DFT results

HSE06-D3(BJ)//r2SCAN+rVV10 predicts that the reaction N-H* + HfCp(OMe)3 → N-Hf(C5H5)(OMe)2* + MeOH (HfCp(OMe)3 = (cyclopentadienyl)trimethoxohafnium) at a full inhibitor layer of acetic acid (bound by AcOH + NH2* → C2H3O2* + NH3; 4.3 per nm²) on amorphous Si3N4 with 4.3 NH2 and 4.3 NH per nm² (1.16 nm² cell) (remark: not checked against measurements; its edge-sharing tetrahedra may be unusually reactive; one patch of a glass that a learned potential made; the slab has a lower form) has a transition-state level, with the zero of energy at the separated reactants of 0.72 eV, a transition-state energy relative to the adsorbed state of 1.44 eV, a change in transition-state energy on inhibition, inhibited minus uninhibited, most favourable site on each surface of 1.36 eV, a reaction energy with the products still adsorbed, referenced to the separated reactants of 0.66 eV and a ΔE_r for non-interacting reactants going to non-interacting products of 0.61 eV.